First-principles data

formula & symmetry & functional & remark & result \\
\hline
Ta2NbB6 & P6/mmm & SevenNet-0 (machine-learned potential) & - & elastic modulus C44 68.76 GPa; Poisson's ratio (Voigt–Reuss–Hill average) 0.357; longitudinal sound velocity v_l (polycrystalline) 6.411 km/s; v_t (polycrystal) 3.022 km/s; Debye temperature (elastic) 481.8 K \\
Sc3InN2As2 & P3m1, #156 & PET-MAD-S 1.6 (machine-learned potential) & - & elastic modulus C44 4.59 GPa; Poisson's ratio (Voigt–Reuss–Hill average) 0.430; longitudinal sound velocity v_l (polycrystalline) 4.800 km/s; v_t (polycrystal) 1.681 km/s; Debye temperature (elastic) 207.8 K \\
In2BSb3 & I-4m2 & PET-OMAD-S (machine-learned potential) & - & elastic modulus C44 27.66 GPa; Poisson's ratio (Voigt–Reuss–Hill average) 0.321; Vickers hardness (empirical model) 3.386 GPa; longitudinal sound velocity v_l (polycrystalline) 3.781 km/s; v_t (polycrystal) 1.942 km/s; Debye temperature (elastic) 212.8 K \\
Au5Cr & P4/mmm, #123 & MACE-MPA-0 (machine-learned potential) & not the ground state & elastic modulus C44 40.56 GPa; Poisson's ratio (Voigt–Reuss–Hill average) 0.419; longitudinal sound velocity v_l (polycrystalline) 3.109 km/s; v_t (polycrystal) 1.157 km/s; Debye temperature (elastic) 149.8 K \\
Ti2HfC2N & P3m1, #156 & PET-OMat-S (machine-learned potential) & - & elastic modulus C44 174.3 GPa; Poisson's ratio (Voigt–Reuss–Hill average) 0.221; longitudinal sound velocity v_l (polycrystalline) 7.686 km/s; v_t (polycrystal) 4.600 km/s; Debye temperature (elastic) 685.5 K \\
Sc2HfN3 & I4/mmm & SevenNet-l3i5 (machine-learned potential) & - & elastic modulus C44 125.9 GPa; Poisson's ratio (Voigt–Reuss–Hill average) 0.251; longitudinal sound velocity v_l (polycrystalline) 7.433 km/s; v_t (polycrystal) 4.288 km/s; Debye temperature (elastic) 627.9 K \\
ZnNiPtAg & I-4m2, #119 & PET-OMat-S (machine-learned potential) & - & elastic modulus C44 55.75 GPa; Poisson's ratio (Voigt–Reuss–Hill average) 0.392 \\
ZnMnSi & P4/nmm, #129 & SevenNet-0 (machine-learned potential) & not the ground state & elastic modulus C44 9.43 GPa; Poisson's ratio (Voigt–Reuss–Hill average) 0.404; longitudinal sound velocity v_l (polycrystalline) 4.540 km/s; v_t (polycrystal) 1.824 km/s; Debye temperature (elastic) 256.2 K \\
MoTa2V & P4/mmm, #123 & PET-MAD-S 1.6 (machine-learned potential) & - & elastic modulus C44 59.03 GPa; Poisson's ratio (Voigt–Reuss–Hill average) 0.336; longitudinal sound velocity v_l (polycrystalline) 4.363 km/s; v_t (polycrystal) 2.167 km/s; Debye temperature (elastic) 285.0 K \\
Sn2CGe & R3m, #160 & PET-OMAD-S (machine-learned potential) & - & elastic modulus C44 21.70 GPa; Poisson's ratio (Voigt–Reuss–Hill average) 0.334; Vickers hardness (empirical model) 4.189 GPa; longitudinal sound velocity v_l (polycrystalline) 4.231 km/s; v_t (polycrystal) 2.114 km/s; Debye temperature (elastic) 253.8 K \\
Ga4B2As5Sb & P3m1 & PET-MAD-S 1.6 (machine-learned potential) & - & elastic modulus C44 45.78 GPa; Poisson's ratio (Voigt–Reuss–Hill average) 0.217; Vickers hardness (empirical model) 8.135 GPa; longitudinal sound velocity v_l (polycrystalline) 5.254 km/s; v_t (polycrystal) 3.157 km/s; Debye temperature (elastic) 380.5 K \\
HfZnS3 & R-3c, #167 & MACE-MPA-0 (machine-learned potential) & - & elastic modulus C44 31.60 GPa; maximum zone-centre phonon frequency ω_max of the modelled cell 360.9 1/cm; Poisson's ratio (Voigt–Reuss–Hill average) 0.330; longitudinal sound velocity v_l (polycrystalline) 4.887 km/s; v_t (polycrystal) 2.464 km/s; Debye temperature (elastic) 297.9 K \\
GaCuPdHf & F-43m, #216 & vdW-DF2 & - & elastic modulus C44 31.04 GPa; Poisson's ratio (Voigt–Reuss–Hill average) 0.457 \\
In2Ga2AlN5 & I-4m2 & PET-OMat-S (machine-learned potential) & - & elastic modulus C44 111.2 GPa; Poisson's ratio (Voigt–Reuss–Hill average) 0.267; Vickers hardness (empirical model) 12.40 GPa; longitudinal sound velocity v_l (polycrystalline) 6.614 km/s; v_t (polycrystal) 3.729 km/s; Debye temperature (elastic) 523.8 K \\
Ga2ZnPt3 & P4/mmm, #123 & PET-OMat-S (machine-learned potential) & - & elastic modulus C44 35.40 GPa; Poisson's ratio (Voigt–Reuss–Hill average) 0.412 \\
TlLaSe2 & R-3m, #166 & SevenNet-l3i5 (machine-learned potential) & - & elastic modulus C44 15.77 GPa; Poisson's ratio (Voigt–Reuss–Hill average) 0.301; longitudinal sound velocity v_l (polycrystalline) 2.969 km/s; v_t (polycrystal) 1.583 km/s; Debye temperature (elastic) 164.6 K \\